| Crystal | Symmetry | Functional | B_0 [GPa] |
|---|---|---|---|
| Nb3Ta2Ti | P4/mmm, No. 123 | hybrid DFT (HSE06) | 171 |